Computed values

r²SCAN run on Br2H12Sr7 [P-6, No. 174] finished: elastic constant (C11) = 71.7 GPa, elastic constant (C12) = 20.2 GPa, elastic constant (C13) = 21.7 GPa, elastic constant (C33) = 81.2 GPa, elastic constant (C44) = 30.7 GPa
r2SCAN+rVV10 run on C16H16N2O4Zn [P2/c] finished: elastic constant (C46) = 1.1 GPa
r²SCAN run on Sc3CuIn2 [P4/mmm] finished: elastic constant (C11) = 119 GPa, elastic constant (C12) = 57.0 GPa, elastic constant (C13) = 61.7 GPa, elastic constant (C33) = 111 GPa, elastic constant (C44) = 63.0 GPa, elastic constant (C66) = 53.5 GPa
r²SCAN run on CaP5 [P21/m, No. 11] finished: elastic constant (C11) = 45.5 GPa, elastic constant (C12) = 33.3 GPa, elastic constant (C13) = 22.6 GPa, elastic constant (C22) = 129 GPa, elastic constant (C23) = 21.4 GPa, elastic constant (C33) = 128 GPa
r²SCAN run on Ca2Mg2Zn [Cmc21, No. 36] finished: elastic constant (C44) = 13.3 GPa, elastic constant (C55) = 27.4 GPa, elastic constant (C66) = 27.0 GPa
r²SCAN run on GeNdTi [P4/nmm, No. 129] finished: elastic constant (C11) = 135 GPa, elastic constant (C12) = 68.4 GPa, elastic constant (C13) = 47.5 GPa, elastic constant (C33) = 119 GPa, elastic constant (C44) = 49.2 GPa, elastic constant (C66) = 79.2 GPa
r2SCAN+U run on O3V2 [P1, No. 1] finished: elastic constant (C44) = 102 GPa, elastic constant (C55) = 101 GPa, elastic constant (C66) = 124 GPa, elastic constant (C14) = -9.8 GPa, elastic constant (C15) = 0.5 GPa, elastic constant (C16) = -0.2 GPa
r²SCAN run on Ag4Y3Zn2 [Amm2, No. 38] finished: elastic constant (C44) = 25.0 GPa, elastic constant (C55) = 33.3 GPa, elastic constant (C66) = 30.7 GPa
r²SCAN run on CoMgY [Cmcm, No. 63] finished: elastic constant (C11) = 78.1 GPa, elastic constant (C12) = 43.4 GPa, elastic constant (C13) = 49.6 GPa, elastic constant (C22) = 70.3 GPa, elastic constant (C23) = 29.3 GPa, elastic constant (C33) = 93.2 GPa
r²SCAN run on ordered Mg0.75Zn0.25Pd [I4/mmm, No. 139] (remark: elastically unstable) finished: elastic constant (C11) = 198 GPa, elastic constant (C12) = 51.2 GPa, elastic constant (C13) = 94.9 GPa, elastic constant (C33) = 163 GPa, elastic constant (C44) = 61.6 GPa, elastic constant (C66) = -5.9 GPa
r²SCAN run on As2IrLaPd [P4/nmm, No. 129] finished: elastic constant (C11) = 208 GPa, elastic constant (C12) = 94.0 GPa, elastic constant (C13) = 109 GPa, elastic constant (C33) = 208 GPa, elastic constant (C44) = 56.4 GPa, elastic constant (C66) = 44.8 GPa
r²SCAN run on SSc6Te2 [C2/m, No. 12] finished: elastic constant (C44) = 57.3 GPa, elastic constant (C55) = 38.7 GPa, elastic constant (C66) = 65.0 GPa, elastic constant (C15) = -7.9 GPa, elastic constant (C25) = -2.3 GPa, elastic constant (C35) = 8.4 GPa
r2SCAN+rVV10 run on AsBi2La4N2 [C2/m, No. 12] finished: elastic constant (C11) = 62.0 GPa, elastic constant (C12) = 21.7 GPa, elastic constant (C13) = 17.9 GPa, elastic constant (C22) = 78.2 GPa, elastic constant (C23) = 44.6 GPa, elastic constant (C33) = 59.9 GPa
r²SCAN run on Co5Ni3 [Cmmm, No. 65] finished: elastic constant (C44) = 146 GPa, elastic constant (C55) = 180 GPa, elastic constant (C66) = 152 GPa
r2SCAN+rVV10 run on C20H22N4O6S2 [P-1, No. 2] finished: elastic constant (C45) = 2.6 GPa, elastic constant (C46) = 0.4 GPa, elastic constant (C56) = 2.8 GPa
r²SCAN run on Ag2S [Cmcm, No. 63] finished: elastic constant (C11) = 118 GPa, elastic constant (C12) = 55.9 GPa, elastic constant (C13) = 31.8 GPa, elastic constant (C22) = 49.8 GPa, elastic constant (C23) = 18.2 GPa, elastic constant (C33) = 29.7 GPa